Simulation summary

We ran PBEsol on rescaled r2SCAN geometries on a free-standing 2.44 nm diameter [100] nanowire of IrAl [Pm-3m] (104 atoms per repeat, as Al52Ir52) (remark: not checked against measurements) and found that its formation energy per atom relative to the parent bulk crystal at 0 K is 0.361 eV per atom and its surface excess energy based on nominal area at 0 K is 2.63 J/m². We ran HSE06 on r2SCAN geometries on a Ga atom (bonded to 4 O; 3.62 Å from the defect) at an O vacancy (charge 0; the missing O was bonded to 2 Ga and 1 Zn; nearest metals Ga at 1.6 Å, Zn at 1.8 Å, Ga at 2.3 Å, Ga at 2.5 Å and Zn at 3.4 Å) in amorphous gallium-zinc oxide (2:1 Ga:Zn) (remark: such values missed their lab check; a learned potential made the glass) and found that its ⁷¹Ga C_Q is 21.9 MHz. When a Ga atom (neighbours O at 1.87, 1.88 and 1.90 Å; H at 1.55 Å; nearest metal Zn at 2.83 Å; 1.55 Å from the defect) at an O vacancy holding two H (charge 0; as two H on metals; the missing O was bonded to 3 Ga; nearest metals Ga at 2.1 Å, Ga at 2.3 Å, Ga at 2.9 Å, Zn at 3.0 Å and Ga at 3.2 Å) in amorphous In-Ga-Zn oxide (In:Ga:Zn = 1:4:1) is calculated with r2SCAN ΔSCF (remark: not checked against measurements; a learned potential made the glass; includes a lasting rearrangement of the glass), the XPS chemical shift ΔEb of the Ga 2p level relative to its mean in the defect-free film is -0.14 eV. We ran RPBE//r2SCAN+rVV10 on the etch step (*Si)GeH2(OH) + HF(g) + H2O(g) → *SiH + GeH2F(OH)(g) + H2O(g) (HF breaking the last Ge-Si back bond, with H2O as the proton's relay) on H-covered Si(111) with one adatom bound to each topmost Si (A_cell = 1.15 nm²) (remark: r2SCAN+rVV10 missed its lab check on barriers; a higher saddle may lie on the way; a lower path may exist; the reference surface relaxed to a lower form; the saddle covers only part of the step) and found that its activation barrier relative to the adsorbed reactants is 1.91 eV, its E(TS) − E(separated reactants) is 1.40 eV and its ΔE‡_rev (adsorbed products → TS) is 1.79 eV. When the reaction As-As + HCl → As-Cl + H-As of one molecule with one As-As bond in amorphous As₂Se₃ network (minimum over the sampled bonds of this type) is calculated with r2SCAN+rVV10 (remark: barely checked against measurements; a learned potential made the glass; probably about 0.2 eV too low, to judge by coupled cluster on molecules; a higher saddle may lie on the way), the barrier height ΔE‡ relative to the infinitely separated molecule and glass is 0.54 eV. We ran r2SCAN+rVV10 on the band of the O-H stretch of OH bonded to Hf (the highest in wavenumber of 3 such; one mode per cell) at the reacting site before the step Hf-O-H* + ZnEt2 → Hf-O-ZnEt* + C2H6 (earlier: HfCl4 binds at O-H and loses Cl as HCl, then H2O replaces the grafted group's Cl with OH, releasing HCl (three times)) on OH-terminated α-cristobalite SiO₂(101) with 4.9 single Si-OH groups per nm² (1.6 nm² per periodic cell) and found that its ⟨d⟩ of the stretching bonds is 0.954 Å and its Cartesian force constant of the bonded pair projected onto the bond axis is 53.3 eV/Å². We ran DFT (r2SCAN) on As_Se in zinc-blende ZnSe [F4̄3m] (N↑ − N↓ equivalent to 0 μB at q = +1 and 1 μB at q = 0) (remark: one vibration describes it poorly; one charge would lose its carrier to a band; such barriers missed their lab check, and real ones can be far lower) and found that its classical electron capture barrier at charge +1 from the configuration coordinate diagram is 0.00 eV. We ran TASK on a Si vacancy near the interface of amorphous SiO2 on amorphous InGaZnO4 (1.8 Å into the amorphous SiO2 from interface 1) (remark: one site in one model; includes a wider rearrangement of the stack; the same calculation in HSE06 missed its lab check) and found that its trap energy ET − EV for the +2/+1 transition, with respect to the a-InGaZnO₄ valence band is 0.21 eV and its trap energy ET − EV for the +1/0 transition, with respect to the a-InGaZnO₄ valence band is 1.62 eV. When a Si atom (in Cl4Si2; bonded to 2 Cl and Si, and to O of the surface; one of 2 alike) of reacted Si2Cl6 (split into Cl4Si2 (on La and O) and 2 × Cl (on La)) on pristine hexagonal La₂O₃(0001) (θ = 0.83 nm⁻²) is calculated with r2SCAN ΔSCF on r2SCAN+rVV10 geometries (remark: not checked against measurements; other products may be lower; a little less sure, as it converged slowly), the Si 2p3/2 core-level shift (CLS) from the line of Si with bonds to 3 Cl and to Si in gas-phase Si₂Cl₆ is -2.50 eV and the Si 2p3/2 BE shift due to final-state effects (ref. Si bound to 3 Cl and Si in Si₂Cl₆ vapour) is -0.96 eV. We ran PBEsol ΔSCF on r2SCAN+rVV10 geometries on a surface Zr atom (bonded to 8 O; 1.9 Å below the adsorbate-free surface's top heavy atom) beside intact adsorbed BCl3 on (1̄11)-oriented monoclinic ZrO₂ after surface hydroxylation (4.5 × 10¹⁴ OH/cm² in bridging sites) (θ = 0.75 nm⁻²) (remark: its lab check passed, but had no case like this; a bond of the surface opens; less sure for a transition metal in a compound) and found that its Zr 3d5/2 core-level shift with respect to the substrate line is 0.20 eV. We ran LAK ΔSCF on r2SCAN geometries on a Zn atom (with a share of the trapped electrons; neighbours O at 1.93, 1.98 and 1.99 Å; nearest metal Ga at 2.47 Å; 1.51 Å from the defect) at an O vacancy (charge 0; the missing O was bonded to 1 Ga and 2 Zn; nearest metals Ga at 1.5 Å, Zn at 1.5 Å, Zn at 2.1 Å, Ga at 3.2 Å and Zn at 3.4 Å) in amorphous gallium-zinc oxide (1:2 Ga:Zn) (remark: not checked against measurements; a learned potential made the glass) and found that its XPS chemical shift ΔEb of the Zn 2p level relative to its mean in the defect-free film is -0.01 eV. When the (Be_Ga–Ca_Ga) defect complex in wurtzite GaN (charge -1, spin 1/2, about C1 symmetry, nucleus: Ca with 4 N at 2.20 to 2.25 Å, part of the defect, 2.25 Å from the atom with the most spin) is calculated with hybrid DFT (HSE06), the CQ(⁴³Ca) is -2.47 MHz, the EFG asymmetry parameter η is 0.31, the spin density integrated over the atom's Voronoi cell is 0.047 electrons, the s-projected spin magnetization within the atom's PAW sphere is 0.009 electrons, the PAW-sphere p spin population of the atom is 0.011 electrons and the d contribution to the site's PAW-sphere spin magnetisation is 0.029 electrons. When the oxidation of the Si–Ge bond in the SiGe cluster model SiH₂(OH)-GeH₃ by H₂SO₅ in aqueous solution (3 more explicit waters, c(etchant) = 1 mol/L, etchant preassembled, oxidation in multiple steps) is calculated with ωB97M-V/SMD//B3LYP-D4 (remark: this method missed its lab check; no saddle was found, so a constrained structure stands in for it), the ΔG(separated reactants → TS1) for Si-O formation with 2 H transfers at 25 °C is 59.2 kJ mol⁻¹. We ran DFT (r2SCAN) on Cr-doped Ir Σ5 (310)[001] symmetric tilt grain boundary (fcc) (Ir substitutional site, 2.3 Å off the boundary plane, 1 solute/0.94 nm²) (remark: this method missed its lab check) and found that its ΔE_seg (bulk Ir substitutional reference, negative = exothermic segregation) is 0.06 eV. When gaseous Rh(MeCp)(C2H4) (name: (ethylene)(methylcyclopentadienyl)rhodium) is calculated with G0W0@ωB97X-D3(BJ)//ωB97X-D3(BJ) (remark: not checked against measurements), the negative of the energy of occupied level 1 relative to vacuum, counted from the highest, degenerate levels grouped is 6.8 eV, the negative of the energy of occupied level 2 relative to vacuum, counted from the highest, degenerate levels grouped is 7.7 eV, the negative of the energy of occupied level 3 relative to vacuum, counted from the highest, degenerate levels grouped is 8.3 eV, the negative of the energy of occupied level 4 relative to vacuum, counted from the highest, degenerate levels grouped is 8.5 eV, the negative of the energy of occupied level 5 relative to vacuum, counted from the highest, degenerate levels grouped is 9.2 eV and the negative of the energy of occupied level 6 relative to vacuum, counted from the highest, degenerate levels grouped is 10.1 eV. We ran rev-vdW-DF2 on the reaction iPr-amd* → CH3CH(CH3)NCCH3* + CH3CH(CH3)N* on Ni/Si-terminated NiSi(010) (axes b < a < c) (iPr-amd: N,N'-diisopropylacetamidinate) (remark: this method missed its lab check) and found that its barrier height from the adsorbed reactant to the transition state is 0.80 eV. We ran DD-r2SCAN on Al_Ti in rutile TiO₂ [P4₂/mnm] (N↑ − N↓ equivalent to 1 μB at q = 0 and 0 μB at q = -1) (remark: depends on the cell's size; the host also self-traps holes; from an extrapolated curve; such barriers missed their lab check, and real ones can be far lower) and found that its classical barrier for hole capture at charge state -1 (configuration-coordinate diagram) is 0.15 eV and its Marcus hole-capture barrier, q = -1 is 0.15 eV. When thermal ALD of PtSi on Si-terminated PtSi(011) (b < a < c setting) using PtF₆ followed by SiH₃CH₃ (doses: 10 Pa for 2 s then 100 Pa for 10 s, with 5 s purges) is calculated with a mean-field microkinetic model on optB88-vdW//rev-vdW-DF2 (worse than guessing on published processes) (remark: this model missed its lab check; some by-products' volatility is assumed; saturation is unsure, as dense layers rebuild the surface; a dose's limit may be the assumed depth at some temperatures; near this end, the deposit may be partly another silicide or the metal), the lower bound of the atomic layer deposition temperature window, scanned over 50–400 °C is 275 °C. We ran DFT (r2SCAN) on an O atom (bonded to 3 Ga; 2.76 Å from the defect) at an O vacancy (charge 0; the missing O was bonded to 3 Ga; nearest metals Ga at 1.5 Å, Ga at 2.0 Å, Ga at 2.1 Å, In at 3.5 Å and Ga at 3.7 Å) in amorphous In-Ga oxide (In:Ga = 1:5) (remark: not checked against measurements; a learned potential made the glass; with the core hole its sign may differ) and found that its initial-state O 1s core-level binding energy shift relative to the O average in the defect-free film is -0.71 eV and its O 1s binding energy shift in the initial-state approximation, relative to the same atom without the defect is -0.15 eV. When Co_Sn in rutile SnO₂ (M_tot = 3 μ_B at q = 0, M_tot = 4 μ_B at q = -1, metastable state at q = 0) is calculated with HISS + one-dimensional multiphonon theory with HSE06 coupling (remark: from an extrapolated curve; other routes probably dominate; such values missed their lab check badly, and real capture can be far faster), the hole capture cross-section σp at room temperature via direct multiphonon emission, defect charge q = -1 before capture is 9.2e-18 cm². We ran rev-vdW-DF2 on the reaction HCO* → CO* + H* on Al/Cu-terminated η2-CuAl(001) (axes b < c < a) and found that its C-H separation at the saddle point for the dissociating bond is 1.70 Å, its abs(ν_imag) at the TS, rigid slab is 291 cm-1, its Bader charge on the adsorbate in the transition state (net) is -0.95 e and its zero-point energy correction to the forward activation energy is -0.16 eV. When copper diffusion via vacancies in trigonal Ni-Al compound Ni₂Al₃ [P3̄m1] (occupying the Al lattice site, associated with a missing Al atom) is calculated with PBEsol on r2SCAN geometries (remark: the same calculation in r2SCAN missed its lab check), the activation energy of diffusion at a fixed vacancy concentration is 1.01 eV. We ran RPBE on a single Zn adatom on the Os(0001) surface (remark: the same calculation in r2SCAN+rVV10 missed its lab check on metal adatoms) and found that its ΔE_ads from the free atom (negative = exothermic) is -1.247 eV. We ran DFT (r2SCAN) on Oᵢ in hexagonal tantalum silicide TaSi₂ [P6₂22] (ground-state configuration, O adjacent to 2 Si) (remark: rough, from a coarse k-mesh) and found that its relaxation volume ΔV_rel is 7.9 Å³.